Computed values

1. InGa2Sb2As in P3m1, (11-20) face, 6.5-Å-thick slab: DFT (PBE) (remark: doubtful: it includes the strain energy of another functional's geometry) surface energy 0.4 J/m²
2. SrSnMoO6 in P312, (11-20) face, 5.3-Å-thick slab: PET-OMat-S (machine-learned potential) surface energy 0.6 J/m²
3. hexagonal iron monogermanide, (10-10) face, 11.5-Å-thick slab: DFT (PBE) surface energy 1.3 J/m²
4. InCl in Cmcm, (001) surface, 9.0 Å film: DFT (PBEsol) surface energy 0.2 J/m²
5. MnCo3 in Pm-3m, (111) face, 5.9-Å-thick slab: vdW-DF-C09 (remark: doubtful) surface energy 3.3 J/m²
6. bcc elemental tantalum, (001) face, 16.4-Å-thick slab: AM05 (remark: doubtful: it includes the strain energy of another functional's geometry) surface energy 2.8 J/m²; vs measured: Ta (bcc, Im-3m): mean surface energy 2.8 J/m²
7. Na3Bi in Fm-3m, (110) surface, 10.7 Å film: DFT (PBE) (remark: doubtful: it includes the strain energy of another functional's geometry) surface energy 0.3 J/m²
8. WMoN2 in Pnnm, (100) surface, 7.3 Å film: DFT (LDA) surface energy 2.5 J/m²
9. orthorhombic MnP in Pnma, (001) surface, 11.7 Å film: DFT (LDA) (remark: doubtful: it includes the strain energy of another functional's geometry) surface energy 2.7 J/m²
10. gamma-titanium monoaluminide in P4/mmm, (110) face, 10.0-Å-thick slab: DFT (LDA) surface energy 1.9 J/m²
11. CuPt-ordered InP0.5As0.5, (11-20) face, 6.3-Å-thick slab: SevenNet-l3i5 (machine-learned potential) surface energy 0.5 J/m²
12. SiSn in P63/mmc, (11-20) surface, 3.8 Å film: DFT (PBEsol) surface energy 0.6 J/m²
13. SrMgSeTe in R3m, (11-20) face, 4.3-Å-thick slab: MACE-MPA-0 (machine-learned potential) surface energy 0.4 J/m²
14. IrNiGe2 in Pmn2_1, (100) face, 5.4-Å-thick slab: DFT (PBE) (remark: doubtful: it includes the strain energy of another functional's geometry) surface energy 1.5 J/m²
15. AgAuTe in Cmcm, (100) surface, 4.4 Å film: PET-OMat-S (machine-learned potential) surface energy 0.0 J/m²
16. elemental iron in Fm-3m, (001) face, 8.5-Å-thick slab: DFT (r2SCAN) (remark: doubtful) surface energy 3.8 J/m²; vs measured: Fe (Im-3m): mean surface energy 2.1 J/m² (generally measured just below the melting point)
17. ordered Zr0.5Ti0.5O2 in P2_1/m, (010) face, 7.2-Å-thick slab: DFT (PBEsol) surface energy 0.8 J/m²
18. Ca4CTeI2 in C2/m, (010) face, 4.2-Å-thick slab: SevenNet-l3i5 (machine-learned potential) surface energy 0.4 J/m²
19. W2Mo in Fmmm, (001) surface, 6.7 Å film: PW91 surface energy 3.2 J/m²
20. ordered Ge0.5Si0.5O2 in Cmmm, (100) face, 15.3-Å-thick slab: rSCAN (remark: doubtful: it includes the strain energy of another functional's geometry) surface energy 1.4 J/m²
21. WTiSi2 in P-6m2, (010) face, 7.4-Å-thick slab: BLYP (remark: doubtful: it includes the strain energy of another functional's geometry) surface energy 1.4 J/m²
22. L12 Au3Cu, (111) face, 9.2-Å-thick slab: DFT (PBE) (remark: doubtful: it includes the strain energy of another functional's geometry) surface energy 0.8 J/m²
23. ZrNb3 in Cmmm, (010) face, 7.2-Å-thick slab: ADP (force field) surface energy 1.3 J/m²
24. Ge2SiC in R3m, (11-20) surface, 7.1 Å film: PET-OMAD-S (machine-learned potential) surface energy 1.0 J/m²
25. w-BN in P63mc, (10-10) surface, 4.4 Å film: PET-OMat-S (machine-learned potential) surface energy -0.4 J/m²
26. LaAuAl3 in I4mm, (100) face, 8.7-Å-thick slab: DFT (PBE) (remark: doubtful: it includes the strain energy of another functional's geometry) surface energy 1.2 J/m²
27. cubic lanthanum dihydride, (110) face, 7.9-Å-thick slab: DFT (LDA) (remark: doubtful: it includes the strain energy of another functional's geometry) surface energy 1.0 J/m²
28. half-Heusler ScAuSn in F-43m, (110) surface, 9.1 Å film: vdW-DF-C09 (remark: doubtful: it includes the strain energy of another functional's geometry) surface energy 1.7 J/m²
29. In2BSb3 in Imm2, (100) face, 4.2-Å-thick slab: PET-MAD-S 1.6 (machine-learned potential) surface energy 0.4 J/m²
30. chalcopyrite magnesium silicon nitride, (110) face, 4.9-Å-thick slab: DFT (LDA) (remark: doubtful: it includes the strain energy of another functional's geometry) surface energy 2.5 J/m²
31. HfTiNbN3 in Imm2, (010) face, 4.4-Å-thick slab: MACE-MPA-0 (machine-learned potential) surface energy 1.4 J/m²
32. Pt2GeSi in Pmc21, (010) surface, 6.0 Å film: DFT (PBEsol) surface energy 1.9 J/m²